First-principles data

* CoRh2Ir2 in Immm, orthorhombic, 193Ir nuclear gamma resonance (NGR) spectrum: DFT (r2SCAN) isomer shift against Ir metal (Ir) 0.69 mm/s
* BaIrAl2 in Cmcm, orthorhombic, 193Ir nuclear gamma resonance (NGR) spectrum: DFT (r2SCAN) isomer shift against Ir metal (Ir) 1.19 mm/s
* SrIrAuGa2 in P4/nmm, tetragonal, 193Ir nuclear gamma resonance (NGR) spectrum: DFT (r2SCAN) isomer shift against Ir metal (Ir) 0.83 mm/s
* Zr4Ni3Ir in Pmm2, orthorhombic, 193Ir nuclear gamma resonance (NGR) spectrum: DFT (r2SCAN) isomer shift against Ir metal (Ir) 2.45 mm/s
* ordered Mg0.5Zn0.5Ir2Ga in P4/mmm, tetragonal, 193Ir nuclear gamma resonance (NGR) spectrum: DFT (r2SCAN) isomer shift against Ir metal (Ir) -1.04 mm/s
* ZrRhIrZn in F-43m, cubic, 193Ir nuclear gamma resonance (NGR) spectrum: DFT (r2SCAN) isomer shift against Ir metal (Ir) 0.16 mm/s, quadrupole splitting (Ir) 0.00 mm/s
* V3Ru3Ir2 in Pmmm, orthorhombic, 193Ir nuclear gamma resonance (NGR) spectrum: DFT (r2SCAN) isomer shift against Ir metal (Ir) 1.50 mm/s
* BaY3Ir in P21/m, monoclinic, 193Ir nuclear gamma resonance (NGR) spectrum: DFT (r2SCAN) isomer shift against Ir metal (Ir) 2.69 mm/s
* V4Rh3Ir2 in C2/m, monoclinic, 193Ir nuclear gamma resonance (NGR) spectrum: DFT (r2SCAN) isomer shift against Ir metal (Ir) 1.52 mm/s
* Zr4IrGa in P4/mcc, tetragonal, 193Ir nuclear gamma resonance (NGR) spectrum: DFT (r2SCAN) isomer shift against Ir metal (Ir) 2.37 mm/s
* CaIrGe3 in I4mm, tetragonal, 193Ir nuclear gamma resonance (NGR) spectrum: DFT (r2SCAN) isomer shift against Ir metal (Ir) 0.30 mm/s
* La8IrAg2 in C2/m, monoclinic, 193Ir nuclear gamma resonance (NGR) spectrum: DFT (r2SCAN) isomer shift against Ir metal (Ir) 2.44 mm/s
* Sc6IrSn2 in P-62m, hexagonal, 193Ir nuclear gamma resonance (NGR) spectrum: DFT (r2SCAN) isomer shift against Ir metal (Ir) 2.52 mm/s
* BaIrZn2Al in P4/mmm, tetragonal, 193Ir nuclear gamma resonance (NGR) spectrum: DFT (r2SCAN) isomer shift against Ir metal (Ir) 0.63 mm/s
* La2IrGa3 in Fmmm, 193Ir Mössbauer spectrum: DFT (r2SCAN) isomer shift against Ir metal (Ir) 1.02 mm/s
* Mg2Ir2Si in Immm, 193Ir Mössbauer spectrum: DFT (r2SCAN) isomer shift against Ir metal (Ir) 0.92 mm/s
* CoRh2Ir in I-4m2, tetragonal, 193Ir nuclear gamma resonance (NGR) spectrum: DFT (r2SCAN) isomer shift against Ir metal (Ir) 0.70 mm/s
* Hf2ZrIr2In3 in Amm2, orthorhombic, 193Ir nuclear gamma resonance (NGR) spectrum: DFT (r2SCAN) isomer shift against Ir metal (Ir) 1.57 mm/s
* Tl2IrBr2F4 in C2/m, monoclinic, 193Ir nuclear gamma resonance (NGR) spectrum: r²SCAN+rVV10 isomer shift against Ir metal (Ir) -1.28 mm/s
* IrZnBi in I4/mmm, 193Ir Mössbauer spectrum: DFT (r2SCAN) isomer shift against Ir metal (Ir) -0.66 mm/s
* LaRhIr2 in R-3m, rhombohedral, 193Ir nuclear gamma resonance (NGR) spectrum: DFT (r2SCAN) isomer shift against Ir metal (Ir) 1.27 mm/s
* La2MgIr2 in P4/mbm, tetragonal, 193Ir nuclear gamma resonance (NGR) spectrum: DFT (r2SCAN) isomer shift against Ir metal (Ir) 2.55 mm/s
* Ti2MnIr in Fm-3m, cubic, 193Ir nuclear gamma resonance (NGR) spectrum: DFT (r2SCAN) isomer shift against Ir metal (Ir) 2.12 mm/s, quadrupole splitting (Ir) 0.00 mm/s
* IrBr2Cl in C2/m, monoclinic, 193Ir nuclear gamma resonance (NGR) spectrum: r²SCAN+rVV10 isomer shift against Ir metal (Ir) -1.70 mm/s
* TiIrZn in P-3m1, trigonal, 193Ir nuclear gamma resonance (NGR) spectrum: DFT (r2SCAN) isomer shift against Ir metal (Ir) 1.49 mm/s
* Sr2IrZn2 in C2/m, 193Ir Mössbauer spectrum: DFT (r2SCAN) isomer shift against Ir metal (Ir) 1.39 mm/s
* Ba2NdIrO6 in Fm-3m, cubic, 193Ir nuclear gamma resonance (NGR) spectrum: DFT (r2SCAN) isomer shift against Ir metal (Ir) 0.07 mm/s, quadrupole splitting (Ir) 0.00 mm/s
* Ta2IrS6 in C2/m, 193Ir Mössbauer spectrum: r²SCAN+rVV10 isomer shift against Ir metal (Ir) -0.84 mm/s
* Sc2IrIn8 in P4/mmm, tetragonal, 193Ir nuclear gamma resonance (NGR) spectrum: DFT (r2SCAN) isomer shift against Ir metal (Ir) -0.75 mm/s
* NbRh2Ir in P4/mmm, 193Ir Mössbauer spectrum: DFT (r2SCAN) isomer shift against Ir metal (Ir) 0.99 mm/s
* Ta2Mn3Ir in R-3m, rhombohedral, 193Ir nuclear gamma resonance (NGR) spectrum: DFT (r2SCAN) isomer shift against Ir metal (Ir) 1.74 mm/s
* Ir2HfIn in I4/mmm, tetragonal, 193Ir nuclear gamma resonance (NGR) spectrum: DFT (r2SCAN) isomer shift against Ir metal (Ir) -0.18 mm/s